DFT results

1. AlAs2O6 (space group No. 173): r2SCAN, harmonic frequency of the lowest-lying optic mode at the Brillouin-zone centre (r²SCAN, imaginary taken as negative) 59 cm⁻¹, ω_max(Γ) (r2SCAN, no LO-TO splitting) 1015 cm⁻¹, softest cell-doubling zone-boundary phonon in r2SCAN (imaginary frequencies given as negative) 54 cm⁻¹, r2SCAN imaginary soft-mode frequency (most negative value, 0 if none) 0 cm⁻¹, upper limit of the r2SCAN phonon spectrum 1034 cm⁻¹, average phonon frequency (r2SCAN) 441 cm⁻¹
2. BaThSc2PtGeN (space group No. 129): r²SCAN shear modulus G 36 GPa, modulus of elasticity 91 GPa
3. Ba2IF3 (space group No. 129): r2SCAN+rVV10 self-trapped hole (STH) binding energy 0.43 eV, self-trapped hole level depth 1.44 eV, activation energy for hole hopping 0.08 eV
4. SiB2N3 (space group No. 174): r²SCAN ρ_calc 2.43 g/cm3, ΔE vs. competing phases 103 meV/atom, cohesive energy (E_coh) 6.43 eV per atom
5. palladium zinc silicide (Pd2ZnSi) (space group No. 4), (1 0 0) face: r²SCAN surface energy per unit area 1.17 J/m^2
6. Ca3Pd12Ag (space group Im-3m), interstitial B: BEEF-vdW binding energy Eb of one inserted B atom 1.84 eV, effective volume of one added boron atom 6.5 Å³, B-induced change in net cell magnetic moment (one atom added) 0.00 μB
7. Sc7ZrV7O28(CO4) (space group Fmm2): HSE06 E_form -2.91 eV per atom
8. CsTh2As2P (space group No. 156): r2SCAN+rVV10 computed band gap 1.06 eV
9. magnesium selenide (MgSe) (space group No. 194): r2SCAN+rVV10 shear modulus G 42 GPa, modulus of elasticity 105 GPa
10. Zr5Cd4 intermetallic (space group No. 123): GGA-PBEsol E_form -0.12 eV per atom
11. lead manganese oxide (Pb2MnO4) (space group No. 135): r²SCAN bulk modulus K 72 GPa
12. Sr3Mn2O8 (space group R-3m): r²SCAN E_form -2.54 eV per atom
13. GaOF (space group Pmmn): rev-vdW-DF2 computed smallest direct gap 2.88 eV
14. Li2CdSnS4 (space group C2/m), (001) surface, atoms: as cut: r2SCAN+rVV10 ionisation energy I at the semilocal level 5.91 eV, electron affinity χ from a semilocal functional 3.84 eV
15. vanadium pentoxide (V2O5) (space group No. 129), (0 0 1) face: r²SCAN surface energy per unit area 0.14 J/m^2
16. MgTiN2 (space group Fd-3m): r²SCAN bulk modulus K 219 GPa
17. hafnium zirconium oxide (Hf2ZrO) (space group No. 9), (3 0 -1) face: r²SCAN surface energy per unit area 2.08 J/m^2
18. barium zinc gallium nitride (Ba2ZnGa2N4) (space group No. 14): r²SCAN E_form -0.53 eV per atom
19. Bi7Ir(PO4)8 (space group No. 1): r2SCAN+rVV10 cell volume per atom 12.1 Å³/atom
20. Ca3Si8H (space group R-3m), (0001) surface: r²SCAN (remark: on (0001), O next to Ca, H to Si) r²SCAN co-adsorption energy of adjacent H2O fragments -1.77 eV
21. magnesium zinc beryllium telluride (MgZn2Be2Te5) (space group No. 115), (2 0 1) face: r²SCAN surface energy per unit area 0.39 J/m^2
22. TlPSeS2 (space group No. 71): G0W0 from r2SCAN (with r2SCAN's spin-orbit coupling added) computed G0W0+SOC direct band gap 2.54 eV, computed Eg,dir − Eg (G0W0+SOC) 0.01 eV
23. sodium copper zirconium oxide (NaCu3Zr2O6) (space group No. 12): the study of doping limits (r2SCAN, against HSE06's band edges) n-type doping limit (E_CBM − EF) 1.92 eV
24. cuprite cuprous oxide: HSE06 with spin-orbit coupling minimum direct gap minus fundamental gap from HSE06 with spin-orbit coupling 0.00 eV, HSE06 band gap reduction due to spin-orbit coupling 0.11 eV
25. lanthanum scandium aluminum oxide (La3Sc2Al3O12) (space group No. 230): HSE06 computed band gap 5.36 eV
26. Ba2Bi2O5 (space group P21/c): HSE06 cell volume per atom 19.1 Å³/atom
27. cerium bismuth thorium oxide (Ce8BiTh3O24) (space group No. 156): r²SCAN shear modulus G 72 GPa, modulus of elasticity 190 GPa
28. CuAl3PN5 (space group C2221), (111) surface: r²SCAN (remark: may be polar) surface energy per unit area 2.47 J/m^2
29. LaPtAuSn2 intermetallic (space group No. 11): r²SCAN mean energy for a set of vacant lattice sites 1.27 eV
30. LaZnAsTe (space group No. 156): r²SCAN ε∞ (r2SCAN) 11.59
31. KSc8Ta4C8Cl8 (space group No. 166): r²SCAN bulk modulus K 57 GPa
32. tin niobium oxide (Sn2Nb2O7) (space group No. 15), (1 1 -1) face: r2SCAN+rVV10 surface energy per unit area 0.79 J/m^2